Formula  Symmetry  Case  Functional  Result
trigonal ZnCd2S3  P-3m1  -  r²SCAN+D3(BJ)-ATM  lowest zone-center optical phonon frequency (negative if imaginary) 57.88 cm^-1
tetragonal Cu2YGaS4  I-4  -  MACE-MPA-0 (machine-learned potential)  lowest zone-center optical phonon frequency (negative if imaginary) 53.50 cm^-1
tetragonal VRuIr6  P4/mmm  -  PBEsol  lowest zone-center optical phonon frequency (negative if imaginary) 114.1 cm^-1; basal-plane resistivity due to electron-phonon scattering at 300 K 12.43 μΩ-cm; phonon-induced electrical resistivity in the c direction at 300 K 12.84 μΩ-cm; dimensionless electron–phonon coupling λ_el-ph 0.422; 300 K electron mean free path 5.820 nm
orthorhombic Ru5Si  Cmmm  -  PBEsol  lowest zone-center optical phonon frequency (negative if imaginary) 71.80 cm^-1
monoclinic AlPO4  P21  +2.4% biaxial strain in the (001) plane, other dimensions held  PET-OMat-S (machine-learned potential)  lowest zone-center optical phonon frequency (negative if imaginary) 13.08 cm^-1
cubic LiCa4P3N6  Im-3m  -  HSE06  lowest zone-center optical phonon frequency (negative if imaginary) -711.4 cm^-1
In2GaAlSb3As  P1  +2% biaxial strain in the (001) plane, other dimensions held  r2SCAN  lowest zone-center optical phonon frequency (negative if imaginary) 54.96 cm^-1
MgCd3S4  P-43m  -0.8% biaxial strain in the (001) plane  HSE06  lowest zone-center optical phonon frequency (negative if imaginary) 57.77 cm^-1
MgGa2Se4  P-42m  -  HSE06  lowest zone-center optical phonon frequency (negative if imaginary) 82.01 cm^-1
trigonal LiTlZrF6  P312  +3% biaxial strain in the (0001) plane, other dimensions held  r2SCAN  lowest zone-center optical phonon frequency (negative if imaginary) 42.42 cm^-1; average high-frequency dielectric constant 2.222; directionally averaged long-wavelength refractive index 1.490; n_e − n_o 0.016
Bi4Sb2S3  P-3m1  -  PET-OMat-S+D3(BJ) (machine-learned potential)  lowest zone-center optical phonon frequency (negative if imaginary) 21.83 cm^-1
trigonal ScPd2ZnGa2  P-3m1  -  PBEsol  lowest zone-center optical phonon frequency (negative if imaginary) 60.68 cm^-1